Calculated properties

boron substituting for aluminum at the 180-degree domain wall on (10-10) in wurtzite AlN, IDB* boundary (zigzag), defect carrying charge 0, sheet density of one defect per 185 Å² by LDA on r²SCAN+rVV10 geometries (remark: not checked against measurements) → binding energy to the wall (positive if they attract) 0.146 eV, size of its energy difference between the two domains 0.000 eV
HfO2 in Pca21, No. 29, point defect Al_Hf, charge +1, spin 1, about C1 symmetry, nucleus: Al with 6 O at 1.92 to 2.02 Å, part of the defect, 1.96 Å from the atom with the most spin by r²SCAN on HSE06 geometries (remark: a lower, rearranged state exists; the electron may be partly the host's own; the isotropic part lacks core polarization) → isotropic ²⁷Al hyperfine coupling a -19.5 MHz, axial ²⁷Al hyperfine coupling b (A∥ = a + 2b) -0.30 MHz
pristine (100) surface of TiN, reaction Ta(NMe2)5 → Ta(NMe2)4* + NMe2* (Ta(NMe2)5 = pentakis(dimethylamido)tantalum), in-plane cell area 1.16 nm², pressure of the gas 10 Pa by transition-state theory on r²SCAN+rVV10 (remark: this method missed its lab check on sticking probabilities; crowded by its periodic images) → Arrhenius activation energy of the reaction from the adsorbed state (250 °C) 1.26 eV, log10 of the prefactor of the reaction from the adsorbed state in s⁻¹ (250 °C) 14.9, log10 of the rate constant of the reaction from the adsorbed state in s⁻¹ (250 °C) 2.8, log10 of the reverse rate constant in s⁻¹ (250 °C) 2.9, log10 of the forward rate per site in s⁻¹, ignoring the reverse reaction (250 °C) 1.1
amorphous InGaZnO4 (cooled at 270 K/ps), Ga atom (neighbours O at 1.84, 1.86, 2.09 and 2.16 Å; H at 1.66 Å; nearest metal In at 3.03 Å; 1.66 Å from the defect) at an O vacancy holding one H (charge +1; as H on metal; the missing O was bonded to 2 In and 1 Ga; nearest metals Ga at 1.9 Å, In at 2.3 Å, In at 2.6 Å, Zn at 2.8 Å and In at 3.1 Å) by LAK on r²SCAN geometries (remark: such values missed their lab check; a learned potential made the glass) → quadrupole coupling C_Q of ⁷¹Ga 21.5 MHz, field-gradient asymmetry η 0.46
bare C54-phase TiSi2(001), surface Si atom (bonded to 3 Si and 4 Ti, and to C of the adsorbate; 0.1 Å above the adsorbate-free surface's top heavy atom) beside intact adsorbed pyrrole, coverage = 0.64/nm2 by r²SCAN ΔSCF on r²SCAN+rVV10 geometries (remark: its lab check passed, but had no case like this; the thin slab distorts; the surface is metastable, as it has a lower form) → core-level Si 2p3/2 binding energy (from the Fermi level, calibrated to one measured line) 99.29 eV, core-level Si 2p3/2 binding-energy shift (relative to the substrate's own line) 0.31 eV, initial-state part of the Si 2p3/2 shift (relative to the substrate's own line) 0.30 eV, final-state (screening) part of the Si 2p3/2 shift (relative to the substrate's own line) 0.01 eV
the reaction SiHF* → SiF* + H* on Ir(211) by harmonic transition-state theory on rev-vdW-DF2 (remark: this method missed its lab check on barriers; the saddle is mainly another motion than the bond's breaking) → log10 of the forward rate constant in s⁻¹ (200 °C) 11.8, log10 of the forward rate constant in s⁻¹ (300 °C) 11.9, log10 of the forward rate constant in s⁻¹ (400 °C) 12.0, log10 of the backward rate constant in s⁻¹ (300 °C, per site at unit coverages) -2.0
wurtzite-type AlN with boron substituted on 4.17% of the cation sites, (0001)-oriented film at -3% epitaxial strain, biaxial, one Al46B2N48 special quasirandom structure, uniform switching through the hexagonal layered (h-BN-type) phase by HSE06 on r²SCAN+rVV10 geometries (remark: not checked against measurements) → switching barrier 649.0 meV per formula unit
2×1-reconstructed Si(100) with both atoms of each dimer terminated by one H apiece, SnCl4 adsorbed, 1.18 nm² of surface per supercell by r²SCAN+rVV10 → change in the cell's dipole moment on adsorption (positive if its positive end points outward) -0.06 e Å, zero-point correction to the adsorption energy 0.01 eV, harmonic entropy of adsorption (250 °C, 1 bar) -154 J/(mol K)
HBr-adsorbed α-quartz SiO2(0001) (3.5 molecules/nm², initially bare with Si–O–Si termination), periodic surface cell, 1.44 nm² in area by r²SCAN+rVV10 (remark: a rebuilt layer, which a real surface needn't reach) → highest occupied level of the slab's upper half (relative to vacuum) -7.53 eV, lowest unoccupied level of the slab's upper half (relative to vacuum) -1.72 eV
monoclinic ZrO2 in P21/c, vacancy of O next to a vacancy of O, charge +1, spin 1/2, on the O site with 4 Zr at a mean 2.21 Å and the O site with 3 Zr at a mean 2.09 Å, about C1 symmetry, nucleus: Zr with 7 O at 2.05 to 2.28 Å, 6.3 Å from the atom with the most spin by DD-PBE0 on HSE06 geometries (remark: not checked against measurements; the sign means little, as η is near 1) → quadrupole coupling eQVzz/h of ⁹¹Zr 27.0 MHz
a-InGaZnO (In:Ga:Zn = 5:1:6), O atom (bonded to 1 In and 3 Zn at 1.94 to 2.08 Å), defect-free quenched configuration #3 by r²SCAN with semicore states (remark: such values missed their lab check; a learned potential made the glass) → quadrupole coupling C_Q of ¹⁷O -1.92 MHz
gas-phase reaction Al(EtCp) → AlH + cyclo[C(CHCH3)CHCHCHCH] by PBE0-D3(BJ) (remark: not checked against measurements) → reaction enthalpy at 298 K 302.8 kJ/mol, reaction entropy at 298 K and 1 bar 155 J/(mol K)